Compound & Symmetry & System & Functional & Remark & Result \\
\hline
H4PbNCl3 & R3 & at 12 GPa & DFT-r2SCAN & - & ρ_calc 4.337 g/cm3; mean nearest-neighbour (NN) spacing 1.628 Å; minimum distance from N to its nearest neighbors 1.029 Å; longest center-to-vertex distance in the N coordination polyhedron 1.030 Å; volumetric strain -27.92 % \\
CaPd3ZnAl & P2/m & - & DFT-r2SCAN & - & ρ_calc 7.137 g/cm3; mean nearest-neighbour (NN) spacing 2.641 Å; a 5.275 Å; b-axis lattice constant 4.258 Å; lattice constant c 5.302 Å; angle between the a and c axes of the conventional cell 118.0 ° \\
VRu2Zn & P4/mmm & - & HSE03 & without LO-TO splitting & maximum zone-center phonon frequency (no LO-TO splitting) 296 cm-1 \\
Zr3S3Se2Te & Cm & (001) plane strained biaxially by -0.75% & vdW-DF-cx & - & density of states within about 0.2 eV of the Fermi energy 0.129 states/eV per atom \\
TiSnO & P3m1 & - & rVV10 & - & mean atomic volume 19 A^3/atom \\
MgIn2SiO6 & R3 & - & MACE-MPA-0+D3(BJ) (machine-learned potential) & without LO-TO splitting & maximum zone-center phonon frequency (no LO-TO splitting) 699 cm-1 \\
Cd3ZnS3Te & Pm & +1% biaxial (010) strain at constant perpendicular cell length & DFT-r2SCAN & - & elastic strain energy 2.088 meV per atom; mean in-plane stress σ_∥ (positive = tensile) 1.249 GPa \\
Ba4Mg2CuAuSn4 & Imm2 & - & rev-vdW-DF2 & doubtful: it includes the strain energy of another functional's geometry & formation enthalpy -0.5 eV/atom \\
LiTiCu4 & F-43m & - & DFT (LDA) & doubtful: it includes the strain energy of another functional's geometry & formation enthalpy 0.0 eV/atom \\
FeRh5 & P2/m & - & DFT-PBEsol & - & density of states within about 0.4 eV of the Fermi energy 1.273 states/eV per atom; spin polarization near the Fermi level 19.58 %; ω_max(Γ) of the simulation cell 269.2 cm-1; max. atomic spin moment m_s 2.754 μB \\
TlLiCd3O4 & Cm & - & DFT-PBEsol & doubtful & average ε_∞ 6.617; directionally averaged long-wavelength refractive index 2.572 \\
Ba4SbCl5 & Immm & lattice parameters set to Ba4AsCl5 values & DFT-PBEsol & doubtful & average ε_∞ 4.421; directionally averaged long-wavelength refractive index 2.103 \\
CdGaAlSe3Te & P1 & lattice parameters set to CdInAlSe3Te values & M06 & - & computed direct gap E_g,dir 2.791 eV \\
ScGaN2 & R3m & - & PBEsol0 & - & computed VBM–CBM gap 3.9 eV \\
HgSnBiSb & I212121 & - & PET-OMat-S (machine-learned potential) & - & formation enthalpy 0.1 eV/atom \\
NaScBi2O6 & R3 & - & r2SCAN+D3(BJ) & doubtful & average ε_∞ 5.836; directionally averaged long-wavelength refractive index 2.416 \\